Task: estimate the DFT-r2SCAN result for ScLu$_2$S$_4$ in No. 8.
Answer: average distance d$_{avg}$ from Sc to the 6 nearest atoms 2.620 angstrom and average distance d$_{avg}$ from Lu to the 6 nearest atoms 2.665 angstrom